MgBeS2 in Pna21 by G0W0 from r²SCAN → theoretical direct bandgap E$_{g}$,dir (G0W0 with SOC) 6.11 eV, theoretical minimum direct gap minus fundamental gap from G0W0 with spin-orbit coupling 0.07 eV
monoclinic Cs1 Ga1 P1 Pr1 S2 in #12 by r²SCAN+rVV10 → ΔE$_{f}$ -1.45 eV/atom
tetragonal Al1 Au1 Te2 in #122 by HSE06+D3 → theoretical energy gap 1.40 eV
rhombohedral Ga1 N1 in #160 by r2SCAN → volumetric mass density 6.11 g cm⁻³, energy above the convex hull of competing phases -643 meV atom⁻¹, cohesion energy 4.47 eV/atom [observed: Ga1 N1 (P63mc): cohesive energy = 4.48 eV per atom (printed per chemical bond, four bonds per atom pair); Ga1 N1 (wurtzite, P63mc): density = 6.095 g/cm³ (300 K)]
hexagonal In2 S1 Se2 in #169 by r2SCAN → high-frequency dielectric constant ε$_{∞}$ (r2SCAN) 6.42
monoclinic Cl2 Ga1 Hg2 S1 in #12 by HSEsol → net magnetic moment μ 0.00 μ_B/atom
monoclinic Cu1 O8 P2 Sr2 in #12 by r²SCAN+U (remark: without scattering by spins) → lattice thermal conductivity along the a axis at 300 K from the Boltzmann transport equation with r2SCAN+U 2.98 W/m-K, b-axis lattice thermal conductivity κ$_{l}$ at T = 300 K from Boltzmann transport theory at the r²SCAN+U level 3.20 W/m-K, r²SCAN+U Boltzmann transport lattice thermal conductivity κ$_{lat}$ along [001] at 300 K 2.46 W/m-K, phonon thermal conductivity κ$_{ph}$ in the direction where it is highest, from the Boltzmann equation with r2SCAN+U at 300 K 3.20 W/m-K, average κ$_{L}$ at 300 K without isotope scattering (r2SCAN+U, phonon BTE) 2.89 W/m-K
tetragonal Al1 O6 Sb1 Ti1(110) surface in #102 by r²SCAN+U → ionization potential (IP) 7.84 eV
monoclinic ordered KIn$_{0.5}$Ga$_{0.5}$Sn$_{2}$ in #9, temperature: 900, bands: hse06, carriers: electrons, doping: 19 by AMSET without the carriers' screening of phonons (r²SCAN's bands fitted to HSE06's, with spin-orbit coupling) → relative contribution of polar optical phonons to electron scattering in the pure crystal at 900 K 75 %, electron POP scattering rate at 900 K (undoped crystal) 32.1 per ps, n-type electrical conductivity from AMSET at a carrier density of 10¹⁹ cm⁻³ and T = 900 K 113 S/cm, AMSET-predicted Seebeck coefficient α at 900 K for 10¹⁹ cm⁻³ electron doping -448 μV K⁻¹
tetragonal ordered Hg$_{0.5}$Zn$_{0.5}$SnP$_{2}$ in #121, temperature: 600, bands: hse06, carriers: holes, doping: 19 by strained cells' levels (r²SCAN, without spin-orbit coupling) → deformation potential E$_{def}$ of the valence band 1.7 eV
tetragonal C3 Cs1 N3 Ru1 in #100 by r²SCAN+rVV10 → volumetric mass density 3.70 g cm⁻³, energy above the convex hull of competing phases 31 meV atom⁻¹, cohesion energy 5.87 eV/atom
MgCoCr4O8 in F-43m, temperature: 300 by Boltzmann equation in PET-OMat, on a structure that the potential relaxed and DFT didn't (remark: without scattering by spins) → lattice contribution to the thermal conductivity along b at 300 K (Boltzmann transport, ML interatomic potential) 43.41 W/m-K, lattice contribution to the c-axis thermal conductivity at 300 K from Boltzmann transport theory with a machine learning potential (MLP) 43.41 W/m-K
cubic As4 In1 Y3 in #221 by r2SCAN → shear elastic modulus 45 GPa, E-modulus 113 GPa
BeGaAlO4 in Pnma by r2SCAN → shear elastic modulus 134 GPa, E-modulus 335 GPa
W4Re3CN2 in P-6m2 by r²SCAN, with independent particles → film k at 365 nm 2.53, n (film, λ = 365 nm) 4.00
WTeSe in P-3m1 by r²SCAN+rVV10 (remark: with spin-orbit coupling) → energy above the convex hull of competing phases 56 meV atom⁻¹